Computed values

- monoclinic ScOF: r²SCAN+rVV10 net spin moment 0.00 μB/atom
- Lu2 O6 Te1 in P-31c, #163: DFT-HSE06 net spin moment 0.00 μB/atom